| Crystal | System | Method | Remark | Result |
|---|---|---|---|---|
| monoclinic HfO2(001) on amorphous SiO2 | O atom (bonded to 1 H at 0.96 Å, 1 Si at 1.67 Å and 1 Hf at 2.43 Å; bonded to the added H; 1.0 Å into the amorphous SiO2 from the interface) at interstitial H (charge +1; 1.3 Å into the amorphous SiO2 from the interface) in a stack | PBEsol ΔSCF on HSE06 geometries | atoms' shifts narrowly missed their lab check; one small model of the interface | O 1s core-level shift (CLS) referenced to the same atom in the defect-free cell 3.16 eV; initial-state part of the defect-induced O 1s BE shift (same atom, with vs. without the defect) 2.31 eV; ΔEB^final(O 1s), screening term only, vs. the same atom without the defect 0.85 eV |
| Ga-Zn-O in the amorphous phase (Ga:Zn at. ratio 2:1) | O atom (of a hydroxyl; neighbours Ga at 2.03 Å (which has 5 O), Ga at 2.04 Å (5 O), Zn at 2.11 Å (4 O); H at 0.975 Å; 0.97 Å from the defect) at an O vacancy holding two H (charge +2; as one H on metal and a hydroxyl; the missing O was bonded to 2 Ga and 1 Zn; nearest metals Zn at 1.7 Å, Ga at 1.8 Å, Ga at 3.1 Å, Ga at 3.3 Å and Ga at 3.3 Å) | HSE06 ΔSCF on r2SCAN geometries | a learned potential made the glass; includes a lasting rearrangement of the glass; without the cell's charged background, about 0.2 eV higher per unit of positive charge | O 1s XPS binding energy shift vs. the mean over O atoms in the defect-free film 2.22 eV |
| amorphous In-Ga-Zn-O (In:Ga:Zn = 4:1:1) | O atom (neighbours In at 2.08 Å (which has 4 O), In at 2.19 Å (5 O), In at 2.22 Å (5 O); 2.12 Å from the defect) at an O vacancy with one H 4.0 Å away (charge -1; as H on metal; the missing O was bonded to 4 In; the metals nearest to the vacant site are In at 1.7 Å, In at 1.9 Å, In at 2.0 Å, Zn at 3.7 Å and Ga at 3.8 Å) | HSE06 ΔSCF on r2SCAN geometries | not checked against measurements; a learned potential made the glass; metals trap two of the electrons, and in HSE06 such forms are almost never as stable as charge +1; without the cell's charged background, about 0.2 eV higher per unit of positive charge | O 1s XPS binding energy shift vs. the mean over O atoms in the defect-free film -0.84 eV |
| non-crystalline HfO2 on top of a single WS2 monolayer | O atom (bonded to 3 Hf at 2.00 to 2.18 Å; 2.4 Å from the defect's centre; 4.1 Å into the amorphous HfO2 from the interface) at an O vacancy (charge +1; spin moment 1 μB; 3.2 Å into the amorphous HfO2 from the interface) in a stack | r2SCAN ΔSCF on HSE06+D3(BJ) geometries | atoms' shifts narrowly missed their lab check; one small model of the interface; the mean of any spin-split line | O 1s chemical shift from the average binding energy in the bulk-like region of the amorphous HfO2 in the absence of the defect 0.39 eV |
| In-Ga-O in the amorphous phase (In:Ga at. ratio 2:1) | O atom (neighbours Ga at 2.07 Å (which has 6 O), In at 2.11 Å (6 O), In at 2.14 Å (6 O), In at 2.42 Å (7 O); 3.67 Å from the defect) at an O vacancy (charge +2; the missing O was bonded to 2 In and 2 Ga; nearest metals In at 1.8 Å, Ga at 2.1 Å, In at 2.2 Å, Ga at 2.6 Å and Ga at 3.4 Å) | LAK ΔSCF on r2SCAN geometries | not checked against measurements; a learned potential made the glass; includes a lasting rearrangement of the glass; without the cell's charged background, about 0.2 eV higher per unit of positive charge | O 1s XPS binding energy shift vs. the mean over O atoms in the defect-free film -1.02 eV |
| a-HfO2/a-InGaZnO4 stack | O atom (bonded to 2 Zn at 1.85 to 1.87 Å and 1 In at 2.01 Å; 3.8 Å from the defect's centre; at the interface) at an O vacancy with added F (charge +1; 0.8 Å into the amorphous InGaZnO4 from the interface) in a stack | PBEsol ΔSCF on HSE06 geometries | atoms' shifts narrowly missed their lab check; one small model of the interface; includes a wider rearrangement of the stack; atoms move off their sites | core-level O 1s binding-energy shift (relative to the mean line inside the atom's own layer without the defect) -0.31 eV; initial-state part of the O 1s shift (relative to the mean line inside the atom's own layer without the defect) -0.39 eV; final-state (screening) part of the O 1s shift (relative to the mean line inside the atom's own layer without the defect) 0.08 eV |
| Ga2O3 in the amorphous phase | O atom (neighbours Ga at 1.79 Å (which has 4 O), Ga at 1.82 Å (5 O)), defect-free quenched configuration #6 | r2SCAN ΔSCF | not checked against measurements; a learned potential made the glass | O 1s XPS binding energy shift vs. the mean over O atoms in the defect-free film -0.81 eV |
| bare (110)-oriented tantalum surface | O atom (bonded to 3 Ta of the surface) of reacted NO (split into N (on Ta) and O (on Ta)), surface coverage 0.81 nm⁻² | r2SCAN ΔSCF on r2SCAN+rVV10 geometries | not checked against measurements; other products may be lower | shift in O 1s core ionisation energy (binding energy plus adsorbate-free surface work function) relative to oxygen attached to 2 H in H2O gas -4.42 eV; O 1s binding-energy shift excluding final-state relaxation, with the pre-adsorption surface work function added (reference: O bonded to 2 H in gas-phase H2O) 1.33 eV; final-state (FS) term of the O 1s CLS (ref. O bound to 2 H in H2O gas, adsorbate-free surface WF added) -5.75 eV |
| In-Ga-O in the amorphous phase (In:Ga at. ratio 1:5) | O atom (neighbours Ga at 1.77 Å (which has 4 O), Ga at 1.82 Å (3 O); 2.96 Å from the defect) at an O vacancy (charge 0; the missing O was bonded to 3 Ga; nearest metals Ga at 1.5 Å, Ga at 1.5 Å, Ga at 3.4 Å, Ga at 3.7 Å and Ga at 3.7 Å) | r2SCAN ΔSCF | not checked against measurements; a learned potential made the glass; includes a lasting rearrangement of the glass | O 1s XPS binding energy shift vs. the mean over O atoms in the defect-free film -1.40 eV |
| a-Al2O3/a-In3GaZn2O8 stack | O atom (bonded to 1 C at 1.30 Å and 1 In at 2.22 Å with an angle of 110°; bonded to the added C; 1.4 Å into the amorphous In3GaZn2O8 from the interface) at C on O's site with added H (charge +7; 0.6 Å into the amorphous In3GaZn2O8 from the interface) in a stack | HSE06 ΔSCF | atoms' shifts narrowly missed their lab check; one small model of the interface; includes a wider rearrangement of the stack; an unsure alignment; atoms move off their sites | O 1s core-level shift (CLS) referenced to the same atom in the defect-free cell 2.45 eV |
| hydroxylated α-Al2O3(0001) surface with 15.3 bridging OH groups per nm² | O atom (in a molecule with no bond to the surface; bonded to C; accepting 2 H bonds from O) of intact adsorbed benzaldehyde, surface coverage 0.73 nm⁻² | PBEsol ΔSCF on r2SCAN+rVV10 geometries | not checked against measurements; less sure, as electrons probably drifted into a level that the hole pulls down | core-level O 1s binding-energy shift (relative to O bonded to C in gaseous benzaldehyde) -1.17 eV |
| a-Al2O3/a-SiO2 stack | O atom (bonded to 2 Si at 1.62 Å with an angle of 125°; 2.6 Å from the defect's centre; 1.3 Å into the amorphous SiO2 from the interface) at interstitial H (charge -1; 3.8 Å into the amorphous SiO2 from the interface) in a stack | HSE06 ΔSCF | atoms' shifts narrowly missed their lab check; one small model of the interface; atoms move off their sites | O 1s core-level shift (CLS) referenced to the same atom in the defect-free cell -1.05 eV |
| a-HfO2/a-In2O3 stack | O atom (bonded to 1 N at 1.31 Å and 2 In at 2.26 to 2.34 Å; bonded to the added N; 1.7 Å into the amorphous In2O3 from the interface) at an O vacancy with 2 N in place of 2 O beside it (charge +5; spin moment 1 μB; 0.7 Å into the amorphous In2O3 from the interface) in a stack | PBEsol ΔSCF on HSE06 geometries | atoms' shifts narrowly missed their lab check; one small model of the interface; the mean of any spin-split line; includes a wider rearrangement of the stack; an unsure alignment; atoms move off their sites; the defect has rebonded away from its first site | O 1s chemical shift from the average binding energy in the bulk-like region of the amorphous In2O3 in the absence of the defect 2.22 eV |
| amorphous In2O3 | O atom (neighbours In at 2.07 Å (which has 5 O), In at 2.12 Å (5 O), In at 2.17 Å (6 O), In at 2.29 Å (5 O); 2.72 Å from the defect) at interstitial H (charge -1; as H on metal; nearest metals In at 1.7 Å, In at 3.1 Å, In at 3.1 Å, In at 3.2 Å and In at 3.5 Å) | r2SCAN ΔSCF | not checked against measurements; a learned potential made the glass; usually not the lowest form at this charge; includes a lasting rearrangement of the glass; without the cell's charged background, about 0.2 eV higher per unit of positive charge | O 1s XPS binding energy shift vs. the mean over O atoms in the defect-free film -0.31 eV |
| Ga-Zn-O in the amorphous phase (Ga:Zn at. ratio 1:2) | O atom (neighbours Ga at 1.82 Å (which has 4 O), Zn at 1.93 Å (4 O), Zn at 1.95 Å (4 O); 3.23 Å from the defect) at an O vacancy holding one H (charge -1; as H on metal; the missing O was bonded to 1 Ga and 2 Zn; nearest metals Zn at 1.4 Å, Ga at 1.6 Å, Zn at 2.3 Å, Zn at 3.2 Å and Zn at 3.3 Å) | LAK ΔSCF on r2SCAN geometries | not checked against measurements; a learned potential made the glass; metals trap two of the electrons, and in HSE06 such forms are almost never as stable as charge +1; without the cell's charged background, about 0.2 eV higher per unit of positive charge | O 1s XPS binding energy shift vs. the mean over O atoms in the defect-free film -0.16 eV |
| amorphous In-Ga-Zn-O (In:Ga:Zn = 3:1:1) | O atom (of a hydroxyl; neighbours Ga at 1.88 Å (which has 4 O), Zn at 2.15 Å (5 O), In at 2.32 Å (6 O); H at 1.023 Å; 1.02 Å from the defect) at interstitial H (charge +1; as a hydroxyl; nearest metals In at 2.5 Å, Ga at 2.6 Å, Zn at 2.6 Å, In at 2.6 Å and In at 2.7 Å) | HSE06 ΔSCF on r2SCAN geometries | a learned potential made the glass; without the cell's charged background, about 0.2 eV higher per unit of positive charge | O 1s XPS binding energy shift vs. the mean over O atoms in the defect-free film 1.18 eV |